## amorphous SiO2 with 4.1 Si-CH3 per nm², C atom (in a molecule with no bond to the surface; bonded to 3 H and N; one of 6 alike) of intact adsorbed HfCp(NMe2)3, coverage 0.69 per nm²
PBEsol ΔSCF on r²SCAN+rVV10 geometries results
remark: its lab check passed, but had no case like this; one small patch, and a learned potential made the glass
core-level C 1s binding energy (from the vacuum level of the adsorbate-free surface, calibrated to one measured line): 289.83 eV